Computed values

r²SCAN+rVV10//rev-vdW-DF2 run on ligand-dissociation step Ru(CH3C(CH)C(CH2)CH3)* ⟶ Ru* + CH3C(CH)C(CH2)CH3* at the Ru(10-15) surface (remark: this method puts whole depositions too far uphill) finished: reaction energy (each species adsorbed separately) = 0.07 eV
r²SCAN+rVV10//rev-vdW-DF2 run on PFO(ads) → PF(ads) + O(ads) on the Mo(110) surface (remark: not checked against measurements) finished: reaction energy (each species adsorbed separately) = -1.55 eV